r2SCAN meta-GGA gives an O atom (neighbours In at 2.17 Å (which has 4 O), In at 2.20 Å (6 O), In at 2.21 Å (5 O), In at 2.42 Å (5 O); 2.63 Å from the defect) at an O vacancy (charge 0; the missing O was bonded to 3 In; nearest metals In at 1.8 Å, In at 2.2 Å, In at 2.3 Å, In at 2.8 Å and Ga at 3.8 Å) in amorphous indium gallium oxide with an atomic In:Ga ratio of 3:1 (remark: such values missed their lab check; a learned potential made the glass) an oxygen-17 quadrupolar coupling C_Q of -3.21 MHz and an asymmetry parameter η of the electric field gradient tensor of 0.70.
r²SCAN with HSE06 band edges predicts that Ni on In's site in bixbyite In2O3 (Ia-3) (on the 8a site with 6 O neighbours at a mean 2.18 Å) (remark: this method missed its lab check) has a most positive stable charge state of 1 e and a lowest stable defect charge state of -1 e.
B2GP-PLYP-D3(BJ)//ωB97X-D3(BJ) gives the fragmentation of LaF into lanthanum and fluorine atoms in the vapor phase (remark: not checked against measurements; includes a large, rough spin-orbit shift; spin-contaminated; an atom's spin-orbit lowering may be too small) a bond dissociation energy at 0 K of 6.61 eV.
r2SCAN meta-GGA predicts that a free-standing 1.89 nm thick (111) film of Al3Sc (Pm-3m) (8 atomic layers, with 3.5 H atoms/nm² adsorbed in an ordered layer on the top face) has a vertical distance of hydrogen above the slab's uppermost atom of 0.85 angstrom, a shortest H–Al adsorbate–substrate distance of 1.87 angstrom and a shortest H–Sc adsorbate–substrate distance of 2.04 angstrom.
RPBE//r²SCAN+rVV10 gives the reaction H* + H* → H2(g) (recombinative desorption) with one atom from each of two neighbouring top atoms that aren't dimerised (SiH-H and SiH-H) on hydrogen-passivated silicon (001) 2×1 surface at −3.0% strain parallel to the surface (2.22 nm² cell) (remark: r2SCAN+rVV10 missed its lab check on barriers; a lower path may exist) an activation energy of 2.49 eV and an Eb,rev referenced to the adsorbed products of 2.65 eV.
r²SCAN+rVV10 gives atomic N on hydroxylated m-HfO2(001) (7.6 bridging OH/nm²) (coverage 0.95 per nm²) (remark: a bond of the surface opens) a shortest adsorbate–surface N–Hf distance of 2.13 angstrom, a shortest adsorbate–surface N–O distance of 1.34 angstrom and a shortest H-bond distance r(H···N), surface O-H donor of 2.33 angstrom.
scalar-relativistic r²SCAN predicts that an isolated pair of neutral Si and S atoms (lowest electronic state found) has a highest occupied molecular orbital energy at a separation of 1.5 Å of -6.41 eV and a highest occupied molecular orbital energy at a separation of 1.6 Å of -6.66 eV.
binary-encounter-Bethe (BEB) theory on Hartree-Fock orbitals with an ωB97M-V threshold gives gaseous Hdmamp (name: 1-dimethylamino-2-methyl-2-propanol) (remark: not checked against measurements) a rate coefficient for ionization by electron impact (Maxwell–Boltzmann distribution, k_BT_e = 2 eV) of 3.7e-16 m³/s, a rate coefficient for ionization by electron impact (Maxwell–Boltzmann distribution, k_BT_e = 3 eV) of 2.9e-15 m³/s, a rate coefficient for ionization by electron impact (Maxwell–Boltzmann distribution, k_BT_e = 5 eV) of 2e-14 m³/s and a rate coefficient for ionization by electron impact (Maxwell–Boltzmann distribution, k_BT_e = 10 eV) of 1.2e-13 m³/s.
transition-state theory on optB88-vdW//r²SCAN+rVV10 gives the reaction SiH3(NiPr2) → SiH2(NiPr2)* + H* (SiH3(NiPr2) = (diisopropylamino)silane) at a full inhibitor layer of butanethiol (bound by BuSH → C4H9S* + ½ H2; 6.1 per nm²) on bare Cu(111) surface (1.48 nm² cell, gas at 10 Pa) (remark: not checked against measurements; a surface atom is drawn up, over an unknown barrier; from a constrained structure, not a true saddle; the final products' energy is unknown; with estimated vibrations) a log10 of the net turnover frequency in s⁻¹ at 150 °C, neglecting competing reactions of -33.5, a log10 of the net turnover frequency in s⁻¹ at 250 °C, neglecting competing reactions of -27.3 and a log10 of the net turnover frequency in s⁻¹ at 350 °C, neglecting competing reactions of -23.1.
rev-vdW-DF2 predicts that SiH2F(a) → SiH2(a) + F(a) on CoSi(100)-Co/Si (remark: not checked against measurements) has a reaction energy for separately adsorbed reactants and products of 0.34 eV.
r²SCAN+rVV10 on rescaled PBEsol geometries gives the step running along the [1-11] direction on the (110) facet of Mo (molybdenum) (Im-3m) (unreconstructed, one layer high) (remark: this method missed its lab check) an E_step per unit length (extrapolated to L → ∞ from terrace widths L = 6.4–14.0 Å) of 178.0 meV/Å.
LAK on r²SCAN geometries gives an O atom (bonded to 1 Ga and 2 Zn; 3.66 Å from the defect) at an O vacancy (charge 0; the missing O was bonded to 1 Ga and 2 Zn; nearest metals Zn at 1.3 Å, Ga at 1.8 Å, Zn at 2.8 Å, Ga at 3.0 Å and Zn at 3.1 Å) in amorphous gallium zinc oxide with an atomic Ga:Zn ratio of 2:1 (remark: such values missed their lab check; a learned potential made the glass; includes a lasting rearrangement of the glass) an oxygen-17 quadrupolar coupling C_Q of 5.35 MHz.
HSE06 hybrid DFT predicts that O vacancy with added H near the amorphous HfO2/amorphous InGaZn4O7 interface (0.9 Å into the amorphous InGaZn4O7 from interface 2) (remark: one site in one model; a nearby site is lower; a lower state of another sort isn't counted; a lower structure may be missing; the passivant doesn't stay bonded at the defect; includes a wider rearrangement of the stack; not checked against measurements) has a H binding energy relative to interstitial H 5.8 Å into a-InGaZn4O7, positive if bound, EF at midgap of a-InGaZn4O7 of 1.49 eV.
optB88-vdW//rev-vdW-DF2 gives the reaction cyclo[CH(SiH2)CHCHCHCH]* → (Cp)* + SiH2* on Si-terminated ZrSi2(021) (axes c < a < b) (remark: the same calculation in rev-vdW-DF2 missed its lab check) an intrinsic activation energy of the surface step, from the adsorbed reactant of 0.75 eV.
ωB97X-D3(BJ) gives the gas-phase ligand exchange Al(CH3)3 + Si2H6 → AlH(CH3)2 + CH3SiH2SiH3 an activation entropy at 298 K and 1 bar relative to the separated reactants on the singlet surface of -176.1 J/(mol K) and a ZPE contribution to ΔH‡ relative to the separated reactants on the singlet surface of 12.9 kJ mol⁻¹.
LAK on r²SCAN geometries predicts that an O atom (bonded to 2 In and 2 Zn at 2.02 to 2.30 Å) in amorphous In-Zn oxide (In:Zn = 1:3) (defect-free, quenched sample 4) (remark: such values missed their lab check; a learned potential made the glass) has an oxygen-17 quadrupolar coupling C_Q of 2.01 MHz.